1. BiSbSTe2 [R3m, no. 160]: PBE+D3(BJ) elastic constant C13 27.24 GPa, elastic constant C33 48.79 GPa, elastic constant C44 34.20 GPa, isotropic Poisson ratio (VRH) 0.252
2. Co2NI [P-4m2, no. 115]: DFT-PBEsol elastic constant C13 79.80 GPa, elastic constant C33 136.4 GPa, elastic constant C44 4.87 GPa, isotropic Poisson ratio (VRH) 0.444, polycrystalline longitudinal sound velocity 4.154 km/s, isotropic aggregate VS 1.323 km/s